First-principles data

triclinic SiO<sub>2</sub> (P1, #1), Ga<sub>Si</sub> (site 1 of 4), site fraction 1/8; DFT-PBEsol; unit cell dimension a: 4.937 Å; lattice parameter b: 7.163 Å; c-axis length: 7.136 Å; average bond length at the dopant site (4 nearest neighbors): 1.826 Å; per-atom volume change ΔV/V<sub>0</sub>: 1.976 %
hexagonal VTaBe<sub>2</sub>B<sub>2</sub> (P-6m2, #187); DFT-PBEsol; unit cell dimension a: 3.204 Å; c-axis length: 6.150 Å
monoclinic AlInSb<sub>2</sub> (Cm, #8); DFT-PBE; unit cell dimension a: 6.438 Å; lattice parameter b: 5.751 Å; c-axis length: 6.404 Å; D<sub>calc</sub>: 6.145 g cm⁻³; average distance from each atom to its closest neighbor: 2.860 Å; conventional unit cell angle β: 118.6 degrees
hexagonal AlScCO (P6<sub>3</sub>mc, #186); DFT-PBEsol; unit cell dimension a: 3.237 Å; c-axis length: 10.16 Å
monoclinic Ni<sub>2</sub>Co<sub>3</sub>Si<sub>10</sub> (C2/m, #12), Al<sub>Co</sub> (site 2 of 2), site fraction 1/6; DFT-PBE; unit cell dimension a: 6.652 Å; lattice parameter b: 19.29 Å; c-axis length: 3.859 Å; average bond length at the dopant site (8 nearest neighbors): 2.507 Å; per-atom volume change ΔV/V<sub>0</sub>: 3.768 %
HfSn3O8 (C2/m); DFT (LDA); unit cell dimension a: 9.488 Å; lattice parameter b: 6.392 Å; c-axis length: 4.745 Å
monoclinic MoWS<sub>4</sub> (Pm, #6); PBE+D3(BJ); unit cell dimension a: 5.465 Å; lattice parameter b: 3.155 Å; c-axis length: 6.278 Å; D<sub>calc</sub>: 6.540 g cm⁻³; average distance from each atom to its closest neighbor: 2.402 Å; conventional unit cell angle β: 106.9 degrees
tetragonal KLiSnN2 (potassium lithium tin nitride) (P-4m2), substitutional gallium impurity at the tin site, 1-in-6 replacement; DFT-PBEsol; unit cell dimension a: 3.672 Å; c-axis length: 6.197 Å; average bond length at the dopant site (4 nearest neighbors): 2.006 Å; per-atom volume change ΔV/V<sub>0</sub>: -1.665 %
rhombohedral ZnCuSTe (R3m, #160); DFT-r2SCAN; unit cell dimension a: 3.860 Å; c-axis length: 20.54 Å; D<sub>calc</sub>: 5.425 g cm⁻³; average distance from each atom to its closest neighbor: 2.342 Å; closest atom–atom distance: 2.249 Å
ZnSiN2 (P3m1), O substituting for N (next to 3 Si and 1 Zn), 1 in 18; DFT-PBE; unit cell dimension a: 3.096 Å; c-axis length: 5.264 Å; average bond length at the dopant site (4 nearest neighbors): 2.040 Å; per-atom volume change ΔV/V<sub>0</sub>: 1.641 %
rhombohedral ZnHg<sub>2</sub>Cd<sub>2</sub>Te<sub>5</sub> (R3m, #160); DFT-PBE; unit cell dimension a: 4.636 Å; c-axis length: 56.82 Å; D<sub>calc</sub>: 6.262 g cm⁻³; average distance from each atom to its closest neighbor: 2.815 Å; closest atom–atom distance: 2.680 Å
rutile GeO2 (P42/mnm), Fe substituting for Ge, 12.5% Fe; DFT-PBEsol; unit cell dimension a: 4.406 Å; c-axis length: 2.887 Å; average bond length at the dopant site (6 nearest neighbors): 1.870 Å; per-atom volume change ΔV/V<sub>0</sub>: -0.892 %